With DFT (PBEsol), we obtain for TiN/1.9 nm HfO2/0.7 nm SiO2 (O plane: 3 N, contact plane: 2 Al + 2 Ga) a work of separation (WoS) of 6.14 J/m^2.

With DFT (PBE), we obtain for the MOS structure with TaC gate, 1.8 nm HfO2 dielectric and 0.7 nm SiO2 interlayer (1 Ti in the capping plane, 3 N in the O plane) a work of separation (WoS) of 6.66 J/m^2.

Calculations on the MOS structure with MoC gate, 1.2 nm HfO2 dielectric and 0.4 nm SiO2 interlayer (2 Al in the capping plane, 1 N in the O plane) with DFT (PBEsol) yield a work of separation (WoS) of 6.50 J/m^2.

Calculations on CoSi2-contacted silicon with a type-B interface and 1/3 P occupancy of plane 2 at a doping level of 3×10²⁰/cm³ with DFT (PBEsol) yield a work of separation (WoS) of 3.01 J/m^2.

With VASP (PBEsol), we obtain for the Σ7(21-30) grain boundary in ruthenium with segregated tantalum a work of separation (WoS) of 5.93 J/m^2, an embrittling potency of the solute of -0.366 eV per solute, a segregation energy of the most weakly bound segregant of -1.29 eV and a dilation perpendicular to the boundary plane of 0.781 Å.

With DFT (PBEsol), we obtain for HfN on 2.2 nm HfO2 and 0.7 nm SiO2, oxygen plane with 1 C and 2 N a work of separation (WoS) of 8.50 J/m^2.

Calculations on the Y-segregated Σ5(210) GB in Cu with DFT (PBE) yield a work of separation (WoS) of 2.49 J/m^2, a segregation energy E_seg of -1.82 eV per solute, a segregation energy of the most weakly bound segregant of -1.82 eV and a dilation perpendicular to the boundary plane of 1.09 Å.

With DFT (PBE), we obtain for TiC/HfO2/SiO2 (t_HfO2 = 1.8 nm, t_SiO2 = 0.74 nm, O plane with 1 N) a work of separation (WoS) of 4.79 J/m^2.

With DFT (PBEsol), we obtain for La/H/GaP(110) a work of separation (WoS) of 3.08 J/m^2.

With our DFT code (PBE), we obtain for Cu Σ5(210) with O and Ti a work of separation (WoS) of 1.79 J/m^2, a segregation energy E_seg of -1.94 eV per solute and a dilation perpendicular to the boundary plane of 1.07 Å.

With DFT (PBE), we obtain for the Ca3Si5/Si junction with La-first stacking and 3/3 of plane 1 occupied by Sn at a doping level of 3 × 10²⁰/cm³ a work of separation (WoS) of 2.33 J/m^2.

Calculations on the Zr-doped Cu Σ11(113) grain boundary with DFT (PBE) yield a work of separation (WoS) of 2.94 J/m^2, a segregation energy E_seg of -0.609 eV per solute, an embrittling potency of the solute of -0.233 eV per solute and a segregation energy of the most weakly bound segregant of -0.609 eV.

With DFT (PBE), we obtain for NiSi2 on Si, type A, Ir first, doped to 3 × 10²⁰ cm⁻³ a work of separation (WoS) of 2.40 J/m^2.

Calculations on Lu3Si5 on Si, doped to 2 × 10²⁰ cm⁻³ with DFT (PBEsol) yield a work of separation (WoS) of 2.77 J/m^2.

Calculations on WC on 2.6 nm HfO2 and 0.4 nm SiO2, cap plane with 1 Y, oxygen plane with 2 N with DFT (PBEsol) yield a work of separation (WoS) of 6.86 J/m^2.

Calculations on a Σ5(310) Cu boundary containing B and Nb solutes with VASP (PBEsol) yield a work of separation (WoS) of 3.91 J/m^2, a segregation energy E_seg of -1.59 eV per solute and an embrittling potency of the solute of -0.660 eV per solute.